Formula	Symmetry	Functional	Remark	Formation energy [eV/atom]	expt.
CaLaSi$_2$	No. 38	SCAN	-	-0.68	-
BiK$_2$Li$_4$Sb	No. 25	r2SCAN+SOC	-	-0.64	-
CdHg$_4$Se$_5$	No. 119	PBEsol	-	-0.28	-
InN$_2$Sc	No. 12	PET-OMat-S (machine-learned potential)	-	-0.81	-
TaTi$_3$	No. 63	WC	doubtful: it includes the strain energy of another functional's geometry	0.05	-
BaBiBrCd	No. 166	optB88-vdW	-	-1.23	-
Ge$_2$SbScSe$_5$	No. 156	HSE06	doubtful: it includes the strain energy of another functional's geometry	-0.63	-
BGa$_3$N$_2$P$_2$	No. 115	PBEsol	-	-0.33	-
AsMg$_4$P$_2$Rb	No. 123	r2SCAN	-	-0.79	-
AlCuS$_4$Zn$_2$	No. 121	r2SCAN+D3(BJ)	-	-1.03	-
AlPd$_2$Pt	No. 140	BEEF-vdW	-	-0.64	-
Ge3SnTe4	R-3m	r2SCAN+rVV10	doubtful: it includes the strain energy of another functional's geometry	-0.08	-
Rh$_3$Sn$_2$Y	No. 183	LDA	doubtful: it includes the strain energy of another functional's geometry	-0.68	-
NiTe$_2$	No. 205	PET-OMat-S (machine-learned potential)	-	-0.19	NiTe2 (P-3m1): formation enthalpy = -21 kcal/mol (298 K)
C$_3$NbTi$_5$	No. 157	RPA@r2SCAN	-	-0.63	-
Ti3TeSe5	P31m	r2SCAN+D3(BJ)	-	-1.22	-
Mg2PdAg	Fm-3m	PBEsol	-	-0.47	-
CaCl2-type RuO2	Pnnm	r2SCAN+rVV10	-	-1.26	RuO2 (P42/mnm): formation enthalpy = -72 kcal/mol, or -1.04 eV/atom (298 K)
Pb$_3$SeSn$_2$Te$_4$	No. 107	HSE06	-	-0.40	-
OTi$_3$	No. 65	optPBE-vdW	-	-1.51	-
BrCl$_3$Li$_4$	No. 221	LDA	doubtful: it includes the strain energy of another functional's geometry	-1.95	-
Cs$_2$HgPbSe$_4$	No. 82	r2SCAN	-	-0.78	-
AlS$_3$Si	No. 162	r2SCAN+D3(BJ)	-	-0.99	-
RuSi	No. 71	r2SCAN	-	-0.62	RuSi (phase not stated): formation enthalpy = -67 kJ/mol, or -0.347 eV/atom (298 K)
Pt2CuIn	Pmmm	PET-OMat-S (machine-learned potential)	-	-0.33	-
Zr2PtIrSi2	Pmn21	LDA	-	-1.21	-
AgAl$_3$Ba	No. 107	vdW-DF-C09	doubtful: it includes the strain energy of another functional's geometry	-0.32	-
AgBaCuS$_3$SeSn	No. 1	r2SCAN	-	-0.93	-
AlTi$_3$Zn$_2$	No. 65	LDA	doubtful: it includes the strain energy of another functional's geometry	-0.28	-
HgF2	Fm-3m	TM	doubtful: it includes the strain energy of another functional's geometry	-1.56	formation enthalpy = -100 kcal/mol (298 K)
CHf$_3$N$_2$V	No. 107	MACE-MPA-0 (machine-learned potential)	-	-1.15	-
BaLa2Ag3	P4/mmm	PBEsol	-	-0.21	-